First-principles data

r2SCAN meta-GGA run on amorphous 1:4:1 indium-gallium-zinc oxide, O atom (bonded to 3 Ga; 2.43 Å from the defect) at interstitial H (charge -1; as H on metal; nearest metals Ga at 1.7 Å, Ga at 1.8 Å, Ga at 2.7 Å, Ga at 2.9 Å and Zn at 3.2 Å) (remark: such values missed their lab check; a learned potential made the glass; usually not the lowest form at this charge) finished: quadrupole coupling C_Q of ¹⁷O = 5.60 MHz, field-gradient asymmetry η = 0.14
r2SCAN with semicore states run on amorphous In-Ga oxide (In:Ga = 1:5), O atom (bonded to 3 Ga at 1.80 to 2.10 Å), defect-free, quenched sample 4 (remark: such values missed their lab check; a learned potential made the glass; the sign means little, as η is near 1) finished: quadrupole coupling C_Q of ¹⁷O = 4.86 MHz
HSE06 on r2SCAN geometries run on amorphous 2:1:1 indium-gallium-zinc oxide, O atom (bonded to 2 In and 2 Ga; 3.08 Å from the defect) at an O vacancy (charge 0; the missing O was bonded to 1 In, 2 Ga and 1 Zn; nearest metals Ga at 1.6 Å, Ga at 1.6 Å, In at 2.2 Å, Zn at 2.4 Å and In at 3.7 Å) (remark: such values missed their lab check; a learned potential made the glass) finished: quadrupole coupling C_Q of ¹⁷O = -3.12 MHz
r2SCAN meta-GGA run on indium zinc oxide (amorphous, 5 In per 1 Zn), O atom (bonded to 3 In; 3.01 Å from the defect) at an O vacancy holding one H (charge -1; as H on metal; the missing O was bonded to 3 In; nearest metals In at 1.7 Å, In at 1.9 Å, In at 2.3 Å, Zn at 3.0 Å and In at 3.8 Å) (remark: such values missed their lab check; a learned potential made the glass; it may ionize in a larger cell; metals trap two of the electrons, and in HSE06 such forms are almost never as stable as charge +1) finished: quadrupole coupling C_Q of ¹⁷O = 4.03 MHz, field-gradient asymmetry η = 0.38
r2SCAN meta-GGA run on amorphous In-Ga oxide (In:Ga = 2:1), O atom (bonded to 3 In and 1 Ga; 3.79 Å from the defect) (the lower in coupling of 2 such) at interstitial H (charge +1; as a hydroxyl; nearest metals In at 2.5 Å, In at 2.6 Å, In at 2.8 Å, Ga at 2.8 Å and In at 3.1 Å) (remark: such values missed their lab check; a learned potential made the glass; the sign means little, as η is near 1) finished: quadrupole coupling C_Q of ¹⁷O = -1.80 MHz, field-gradient asymmetry η = 0.90
LAK on r2SCAN geometries run on indium gallium oxide (amorphous, 1 In per 2 Ga), O atom (neighbours Ga at 1.88 Å (which has 4 O), Ga at 1.93 Å (4 O), In at 2.15 Å (5 O); 2.35 Å from the defect) at interstitial H (charge -1; as H on metal; nearest metals Ga at 1.6 Å, Ga at 1.8 Å, Ga at 2.9 Å, Ga at 3.1 Å and In at 3.2 Å) (remark: such values missed their lab check; a learned potential made the glass; usually not the lowest form at this charge; includes a lasting rearrangement of the glass) finished: quadrupole coupling C_Q of ¹⁷O = 3.87 MHz, field-gradient asymmetry η = 0.46
LAK on r2SCAN geometries run on gallium zinc oxide (amorphous, 2 Ga per 1 Zn), O atom (bonded to 2 Ga and 1 Zn; 2.77 Å from the defect) at an O vacancy holding one H (charge +1; as H on metal; the missing O was bonded to 2 Ga and 1 Zn; nearest metals Zn at 1.7 Å, Ga at 1.8 Å, Ga at 3.1 Å, Ga at 3.3 Å and Ga at 3.3 Å) (remark: such values missed their lab check; a learned potential made the glass) finished: quadrupole coupling C_Q of ¹⁷O = 5.44 MHz
LAK on r2SCAN geometries run on amorphous 4:1:1 indium-gallium-zinc oxide, O atom (bonded to 3 In; to 4 In without the defect; 2.93 Å from the defect) at an O vacancy with one H 3.2 Å away (charge -1; as H on metal; the missing O was bonded to 2 In, 1 Ga and 1 Zn; the metals nearest to the vacant site are Ga at 1.5 Å, In at 1.9 Å, In at 2.1 Å, Ga at 3.7 Å and In at 3.8 Å) (remark: such values missed their lab check; a learned potential made the glass; it may ionize in a larger cell; metals trap two of the electrons, and in HSE06 such forms are almost never as stable as charge +1; includes a lasting rearrangement of the glass) finished: quadrupole coupling C_Q of ¹⁷O = 2.50 MHz
r2SCAN meta-GGA run on indium zinc oxide (amorphous, 2 In per 1 Zn), O atom (bonded to 3 In; 2.91 Å from the defect) at an O vacancy holding one H (charge -1; as H on metal; the missing O was bonded to 3 In and 1 Zn; nearest metals In at 1.8 Å, In at 2.3 Å, Zn at 2.7 Å, In at 3.7 Å and In at 3.8 Å) (remark: such values missed their lab check; a learned potential made the glass; it may ionize in a larger cell; metals trap two of the electrons, and in HSE06 such forms are almost never as stable as charge +1) finished: quadrupole coupling C_Q of ¹⁷O = 4.36 MHz, field-gradient asymmetry η = 0.68
LAK on r2SCAN geometries run on amorphous 1:2:1 indium-gallium-zinc oxide, O atom (bonded to 1 In and 2 Ga; 3.52 Å from the defect) at interstitial H (charge +1; as a hydroxyl; nearest metals Ga at 2.4 Å, Ga at 2.4 Å, Zn at 2.6 Å, Zn at 2.7 Å and In at 2.8 Å) (remark: such values missed their lab check; a learned potential made the glass) finished: quadrupole coupling C_Q of ¹⁷O = 5.09 MHz
LAK on r2SCAN geometries run on amorphous 2:1:2 indium-gallium-zinc oxide, O atom (bonded to 2 In and 2 Zn at 1.95 to 2.21 Å), melt-quench model no. 6, without defects (remark: such values missed their lab check; a learned potential made the glass) finished: quadrupole coupling C_Q of ¹⁷O = 1.34 MHz
r2SCAN meta-GGA run on amorphous 10:1:1 indium-gallium-zinc oxide, O atom (bonded to 4 In; 3.81 Å from the defect) at two interstitial H from a split H2 (charge 0; as one H on metal and a hydroxyl; the metals nearest to either H are In at 1.9 Å, In at 2.0 Å, In at 2.5 Å, In at 2.6 Å and In at 2.7 Å) (remark: such values missed their lab check; a learned potential made the glass) finished: quadrupole coupling C_Q of ¹⁷O = 3.25 MHz, field-gradient asymmetry η = 0.04
r2SCAN meta-GGA run on indium gallium oxide (amorphous, 3 In per 1 Ga), O atom (bonded to 3 In; 3.02 Å from the defect) at an O vacancy holding two H (charge +2; as one H on metal and a hydroxyl; the missing O was bonded to 3 In and 1 Ga; nearest metals In at 2.1 Å, Ga at 2.2 Å, In at 2.2 Å, In at 2.5 Å and In at 3.4 Å) (remark: such values missed their lab check; a learned potential made the glass) finished: quadrupole coupling C_Q of ¹⁷O = 4.69 MHz, field-gradient asymmetry η = 0.70
HSE06 on r2SCAN geometries run on amorphous 1:3:6 indium-gallium-zinc oxide, O atom (bonded to 1 In and 3 Zn; 3.19 Å from the defect) at an O vacancy holding two H (charge +2; as one H on metal and a hydroxyl; the missing O was bonded to 2 Ga and 1 Zn; nearest metals Ga at 1.8 Å, Ga at 1.9 Å, Zn at 2.6 Å, Zn at 3.2 Å and Ga at 3.4 Å) (remark: such values missed their lab check; a learned potential made the glass) finished: quadrupole coupling C_Q of ¹⁷O = -2.57 MHz
r2SCAN with semicore states run on amorphous 2:1:3 indium-gallium-zinc oxide, O atom (bonded to 2 In and 2 Zn at 1.99 to 2.24 Å), melt-quench model no. 7, without defects (remark: such values missed their lab check; a learned potential made the glass) finished: quadrupole coupling C_Q of ¹⁷O = -2.63 MHz
LAK on r2SCAN geometries run on amorphous 3:2:1 indium-gallium-zinc oxide, O atom (bonded to 1 In, 1 Ga and 1 Zn at 1.82 to 2.06 Å), melt-quench model no. 7, without defects (remark: such values missed their lab check; a learned potential made the glass) finished: quadrupole coupling C_Q of ¹⁷O = 3.42 MHz
HSE06 on r2SCAN geometries run on amorphous InGaZnO4 with a low mass density of 4.75 g cm⁻³, O atom (bonded to 2 In, 1 Ga and 1 Zn; 2.57 Å from the defect) at an O vacancy (charge +2; the missing O was bonded to 3 In and 1 Ga; nearest metals In at 2.0 Å, In at 2.2 Å, Ga at 2.4 Å, In at 2.8 Å and Zn at 3.6 Å) (remark: such values missed their lab check; a learned potential made the glass; includes a lasting rearrangement of the glass; the sign means little, as η is near 1) finished: quadrupole coupling C_Q of ¹⁷O = 2.00 MHz
HSE06 on r2SCAN geometries run on gallium zinc oxide (amorphous, 1 Ga per 1 Zn), O atom (bonded to 2 Ga and 2 Zn; 2.60 Å from the defect) at an O vacancy with one H 2.2 Å away (charge -1; as H on metal; the missing O was bonded to 1 Ga and 3 Zn; the metals nearest to the vacant site are Zn at 1.5 Å, Zn at 1.9 Å, Zn at 2.1 Å, Ga at 2.3 Å and Ga at 3.4 Å) (remark: such values missed their lab check; a learned potential made the glass; the structure isn't a minimum in HSE06; metals trap two of the electrons) finished: quadrupole coupling C_Q of ¹⁷O = -2.45 MHz
r2SCAN meta-GGA run on amorphous 3:1:1 indium-gallium-zinc oxide, O atom (bonded to 3 In; 2.96 Å from the defect) at interstitial H (charge -1; as H on metal; nearest metals In at 1.8 Å, In at 2.0 Å, Ga at 3.2 Å, Zn at 3.3 Å and Ga at 3.5 Å) (remark: such values missed their lab check; a learned potential made the glass; usually not the lowest form at this charge) finished: quadrupole coupling C_Q of ¹⁷O = 5.95 MHz, field-gradient asymmetry η = 0.68
LAK on r2SCAN geometries run on indium zinc oxide (amorphous, 1 In per 2 Zn), O atom (bonded to 4 Zn; 3.85 Å from the defect) at two interstitial H from a split H2 (charge 0; as one H on metal and a hydroxyl; the metals nearest to either H are Zn at 1.6 Å, Zn at 2.4 Å, Zn at 2.4 Å, Zn at 2.5 Å and In at 2.6 Å) (remark: such values missed their lab check; a learned potential made the glass) finished: quadrupole coupling C_Q of ¹⁷O = -2.48 MHz
HSE06 on r2SCAN geometries run on gallium zinc oxide (amorphous, 1 Ga per 2 Zn), O atom (bonded to 2 Ga and 1 Zn; 3.29 Å from the defect) at an O vacancy (charge 0; the missing O was bonded to 1 Ga and 3 Zn; nearest metals Zn at 1.4 Å, Ga at 1.7 Å, Zn at 2.5 Å, Zn at 2.7 Å and Zn at 2.8 Å) (remark: such values missed their lab check; a learned potential made the glass) finished: quadrupole coupling C_Q of ¹⁷O = 4.65 MHz
LAK on r2SCAN geometries run on amorphous 5:1:6 indium-gallium-zinc oxide, O atom (bonded to 1 In and 3 Zn; 3.84 Å from the defect) at an O vacancy (charge 0; the missing O was bonded to 1 In, 1 Ga and 2 Zn; nearest metals Ga at 1.4 Å, Zn at 1.6 Å, Zn at 1.7 Å, In at 2.7 Å and Zn at 3.3 Å) (remark: such values missed their lab check; a learned potential made the glass) finished: quadrupole coupling C_Q of ¹⁷O = 1.92 MHz
r2SCAN meta-GGA run on amorphous 3:1:2 indium-gallium-zinc oxide, O atom (neighbours Zn at 2.05 Å (which has 4 O), In at 2.08 Å (5 O), In at 2.13 Å (5 O), Zn at 2.21 Å (4 O); 2.48 Å from the defect) at an O vacancy (charge +2; the missing O was bonded to 2 In and 1 Zn; nearest metals Zn at 2.2 Å, In at 2.3 Å, In at 2.4 Å, Zn at 2.7 Å and In at 3.0 Å) (remark: such values missed their lab check; a learned potential made the glass; includes a lasting rearrangement of the glass) finished: quadrupole coupling C_Q of ¹⁷O = -2.53 MHz, field-gradient asymmetry η = 0.50
LAK on r2SCAN geometries run on amorphous In-Ga oxide (In:Ga = 1:1), O atom (bonded to 3 Ga; 3.21 Å from the defect) at an O vacancy holding two H (charge 0; as two H on metals; the missing O was bonded to 2 In and 1 Ga; nearest metals Ga at 1.7 Å, In at 2.2 Å, In at 2.2 Å, In at 3.6 Å and Ga at 3.7 Å) (remark: such values missed their lab check; a learned potential made the glass) finished: quadrupole coupling C_Q of ¹⁷O = 5.31 MHz
HSE06 on r2SCAN geometries run on amorphous Ga-Zn oxide (Ga:Zn = 5:1), O atom (bonded to 3 Ga and 1 Zn; 3.66 Å from the defect) at an O vacancy with one H 2.4 Å away (charge -1; as H on metal; the missing O was bonded to 3 Ga; the metals nearest to the vacant site are Ga at 1.5 Å, Ga at 1.7 Å, Ga at 2.1 Å, Ga at 3.1 Å and Zn at 3.4 Å) (remark: such values missed their lab check; a learned potential made the glass; metals trap two of the electrons; the sign means little, as η is near 1) finished: quadrupole coupling C_Q of ¹⁷O = 1.51 MHz
r2SCAN meta-GGA run on amorphous 2:3:1 indium-gallium-zinc oxide, O atom (bonded to 3 In and 1 Ga; 3.83 Å from the defect) at interstitial H (charge -1; as H on metal; nearest metals In at 1.9 Å, In at 2.0 Å, Ga at 3.0 Å, Ga at 3.2 Å and In at 3.4 Å) (remark: such values missed their lab check; a learned potential made the glass; the structure isn't a minimum in HSE06; usually not the lowest form at this charge) finished: quadrupole coupling C_Q of ¹⁷O = 2.67 MHz, field-gradient asymmetry η = 0.40
r2SCAN meta-GGA run on amorphous In-Zn oxide (In:Zn = 1:5), O atom (bonded to 4 Zn; 3.68 Å from the defect) at interstitial H (charge -1; as H on metal; nearest metals Zn at 1.7 Å, Zn at 1.8 Å, Zn at 2.2 Å, Zn at 2.7 Å and Zn at 2.7 Å) (remark: such values missed their lab check; a learned potential made the glass; usually not the lowest form at this charge; the sign means little, as η is near 1) finished: quadrupole coupling C_Q of ¹⁷O = -2.16 MHz, field-gradient asymmetry η = 0.91
HSE06 on r2SCAN geometries run on gallium zinc oxide (amorphous, 1 Ga per 5 Zn), O atom (bonded to 3 Zn; 2.36 Å from the defect) at interstitial H (charge -1; as a hydroxyl; nearest metals Ga at 2.4 Å, Zn at 2.6 Å, Zn at 2.7 Å, Zn at 2.8 Å and Zn at 2.8 Å) (remark: such values missed their lab check; a learned potential made the glass; metals trap two of the electrons, and in HSE06 such forms are almost never as stable as charge +1; includes a lasting rearrangement of the glass) finished: quadrupole coupling C_Q of ¹⁷O = 4.63 MHz